Simulation summary

the Cu vacancy on fcc Cu(111) (ideal cut) was studied in RPBE (remark: the same calculation in r2SCAN missed its lab check on pure metals' adatoms), where its saddle-point energy for migration relative to the initial site equals 0.63 eV and its activation energy of diffusion, formation plus migration equals 1.35 eV.
RhGa3 in Cmcm (r2SCAN structure, axes a < c < b) was studied in r2SCAN, where its ballistic-limit conductance per cross-sectional area, current crossing the (001) plane equals 0.502 ×10¹⁵ S/m², its ballistic-limit conductance per cross-sectional area, current crossing the (100) plane equals 0.373 ×10¹⁵ S/m², its ballistic-limit conductance per cross-sectional area, current crossing the (010) plane equals 0.498 ×10¹⁵ S/m², its ballistic-limit conductance per cross-sectional area, current crossing the (110) plane equals 0.411 ×10¹⁵ S/m², its ballistic-limit conductance per cross-sectional area, current crossing the (101) plane equals 0.405 ×10¹⁵ S/m² and its ballistic-limit conductance per cross-sectional area, current crossing the (011) plane equals 0.483 ×10¹⁵ S/m².
Within RPBE on rev-vdW-DF2 geometries, single W atom on freestanding pristine monolayer 1H-NbS2 (remark: the same calculation in r2SCAN+rVV10 missed its lab check) is found to have an E_sheet + E_free atom − E_sheet+atom at the most stable site of 6.27 eV and a saddle-point energy for permeation relative to the free atom of -3.85 eV.
the reaction MoF6* + SiCl3* → MoF5* + SiCl3F* on the Si-terminated tetragonal MoSi2(112) surface was studied in optB88-vdW//rev-vdW-DF2 (remark: the same calculation in rev-vdW-DF2 missed its lab check; the path may rise further; only an estimate, as no saddle converged; further bonds break past the saddle), where its activation barrier with respect to the separately adsorbed reactants equals 0.64 eV.
the gas-phase reaction SiH3(NiPr2) → SiH(NiPr2) + H2 was studied in ωB97M(2)//PBE0-D3(BJ), where its reaction enthalpy change, ΔH_rxn (298 K) equals 145.1 kJ/mol.
single Co atom on freestanding 1T-PtSe2 monolayer with one Se vacancy in the top Se layer (where it lands from above) was studied in r2SCAN+rVV10 (remark: this method missed its lab check), where its z − z_mid, with z_mid the mid-plane of the sheet equals 1.15 Å.
Within ωB97M-V//PBE0-D3(BJ), the gas-phase reaction ReCp(CO)2(PF3) → ReCp(CO)2 + PF3 (remark: not checked against measurements) is found to have a bond-breaking enthalpy at 298 K of 278.3 kJ/mol, a Gibbs free energy change of the reaction at 298 K and 1 bar of 228 kJ/mol, a Gibbs free energy change of the reaction at 500 K and 1 bar of 191 kJ/mol and a Gibbs free energy change of the reaction at 700 K and 1 bar of 155 kJ/mol.
The H interstitial in diamond-cubic germanium in Fd-3m, #227 (charge +1, no free-carrier scattering, 1e20 defects/cm³) was studied in PBEsol (partly with r2SCAN force constants) + T-matrix and Boltzmann transport (remark: the same calculation in r2SCAN missed its lab check on dopants that give free carriers; the host's gap nearly or wholly closes in this functional; rough, as an atom is too loosely held to be harmonic), where its ⟨τ_ph-def⁻¹⟩ at 0.5 THz equals 0.0047 ns⁻¹, its ⟨τ_ph-def⁻¹⟩ at 1 THz equals 0.095 ns⁻¹, its ⟨τ_ph-def⁻¹⟩ at 1.5 THz equals 19 ns⁻¹, its ⟨τ_ph-def⁻¹⟩ at 2 THz equals 37 ns⁻¹, its ⟨τ_ph-def⁻¹⟩ at 3 THz equals 16 ns⁻¹ and its ⟨τ_ph-def⁻¹⟩ at 4 THz equals 2.6 ns⁻¹.
Within r2SCAN, fcc Ir Σ3 (7 7 -11)/(-5 -5 13) [1-10] asymmetric tilt grain boundary (remark: not checked against measurements) is found to have a W_sep referenced to bulk-cut surfaces after relaxation of 4.69 J/m^2 and a work of separation of the perfect crystal along the grain boundary planes of 5.97 J/m^2.
Within r2SCAN ΔSCF on r2SCAN+rVV10 geometries, a surface N atom (bonded to Si, and to Mo of the adsorbate; accepting an H bond from N; 0.1 Å below the adsorbate-free surface's top heavy atom) beside the adsorbed product of the step N-H* + MoF6 → N-MoF5* + HF on β-Si3N4 (0001) facet functionalized with NH2 at 6.0/nm² and NH at 6.0/nm² (coverage 0.67 per nm²) (remark: its lab check passed, but had no case like this; the product may have lower forms) is found to have a N 1s BE shift from the substrate line (initial-state part only) of 0.46 eV.
cobalt disilicide (CoSi2) in Fm-3m, #225 (fluorite-type structure, in shear on (001) along [100], other stresses relaxed) was studied in r2SCAN (remark: past the first instability in r2SCAN), where its ε_⊥ (normal to the slip plane) at shear strain γ = 10.5% equals -1.2 %, its ε_⊥ (normal to the slip plane) at shear strain γ = 14% equals -2.0 %, its ε_⊥ (normal to the slip plane) at shear strain γ = 15.8% equals -2.4 %, its ε_⊥ (normal to the slip plane) at shear strain γ = 17.5% equals -2.8 %, its ε_⊥ (normal to the slip plane) at shear strain γ = 21% equals -3.1 % and its ε_⊥ (normal to the slip plane) at shear strain γ = 24.5% equals -3.3 %.
Within r2SCAN, near-interface N vacancy in SiO2/GaN(1-100) (0.6 Å into the GaN from interface 2, at a site bonded to 3 Ga + 1 Si, Fermi level at the VBM of GaN, against N2 molecules) (remark: one site in one model; the defect moves or rebonds away from this site; includes a wider rearrangement of the stack; not converged with the cell's size; not checked against measurements) is found to have a formation energy (q = +3) of 0.02 eV and a formation energy (q = +2) of 0.97 eV.
The reaction P-O + H2O → P-OH + H-O of one molecule with one P-O bond in phosphosilicate glass with one P to eight Si (modelled as Si32P4O74) (at one 1.57 Å bond picked as typical, with the attacked P bonded to 4 O, and the leaving O to 1 P and 1 Si at an angle of 132° to the bond) was studied in r2SCAN on r2SCAN+rVV10 geometries (remark: not checked against measurements; the glass is a bond-switching model), where its energy of the pre-reaction complex relative to the gas-phase molecule and the bare glass equals -0.48 eV.
Within HSE06, a stack of nitrided SiO2 on Si0.75Ge0.25(110) strained to Si (interface 2) (remark: one small model of the interface; this method missed its lab check) is found to have a valence-band offset between Si0.75Ge0.25 and amorphous SiO2, positive when the Si0.75Ge0.25 VBM is higher of 3.90 eV and a conduction band offset, E_C(a-SiO2) − E_C(Si0.75Ge0.25) of 2.68 eV.
Within LAK on r2SCAN geometries, an O atom (bonded to 1 In, 1 Ga and 1 Zn; 2.75 Å from the defect) at an O vacancy (charge +2; the missing O was bonded to 1 Ga and 2 Zn; nearest metals Zn at 1.9 Å, Zn at 2.0 Å, Ga at 2.2 Å, Zn at 3.3 Å and Ga at 3.5 Å) in amorphous InGaZnO4 of low density (5.24 g/cm³) (remark: such values missed their lab check; a learned potential made the glass) is found to have a ¹⁷O quadrupole coupling C_Q (eQV_zz/h) of 5.56 MHz.
Within B2GP-PLYP-D3(BJ)//ωB97X-D3(BJ), Ge(CF3)(g) dissociating to Ge(g) and CF3(g) (remark: not checked against measurements; an atom's spin-orbit lowering may be too small) is found to have a dissociation energy at 0 K of 2.54 eV.